MgCd4S3Se2 (Cm)
functional: hybrid DFT (HSE06)
calculated band gap: 1.9 eV

Li2AgAsSe2S2 (Fmm2)
functional: hybrid DFT (HSE06)
calculated band gap: 2.3 eV